First-principles data

1. amorphous phase of InGaZnO4 (3 K/ps quench), In atom (bonded to 5 O; to 6 O without the defect; 2.52 Å from the defect) at interstitial H (charge -1; as a hydroxyl; nearest metals Ga at 2.4 Å, In at 2.5 Å, In at 2.8 Å, In at 3.2 Å and Zn at 3.3 Å): r²SCAN (remark: not checked against measurements; a learned potential made the glass; it may ionize in a larger cell; metals trap two of the electrons, and in HSE06 such forms are almost never as stable as charge +1; includes a lasting rearrangement of the glass; without the cell's charged background, about 0.2 eV higher per unit of positive charge; with the core hole its sign may differ) initial-state In 1s binding-energy shift (relative to its element's mean in the defect-free film) 0.14 eV, initial-state In 1s binding-energy shift (relative to the same atom without the defect) 0.00 eV